Simulation summary

| Formula | Space group | Case | Theory | Remark | Engineering tensile strain at the peak stress [%] |
|---|---|---|---|---|---|
| titanium diboride | P6/mmm, #191 | AlB2 prototype, [0001] tensile loading, all other stresses zero | r²SCAN | not checked against measurements; in r2SCAN an instability sets in before the peak | 32.5 |
| silicon carbide | P63mc, #186 | 6H structure, tensile strain applied along [10-10], other strain components free to relax | RPBE | not checked against measurements | 17.5 |